Q: What does r²SCAN+rVV10, quasi-harmonic to first order give for AgSnSe2 in R-3m?
A: The thermal pressure coefficient at 300 K by r2SCAN is 3.92 MPa/K, the mean Grüneisen parameter at 300 K by r2SCAN is 2.19 and the mean linear thermal expansion at 300 K by r2SCAN is 18.8 10⁻⁶/K.

Q: What does r²SCAN+rVV10, quasi-harmonic to first order give for anti-Th3P4-type Pr4Bi3?
A: The thermal pressure coefficient at 300 K by r2SCAN is 1.93 MPa/K, the mean Grüneisen parameter at 300 K by r2SCAN with dispersion forces is 1.51 and the mean linear thermal expansion at 300 K by r2SCAN with dispersion forces is 11.5 10⁻⁶/K.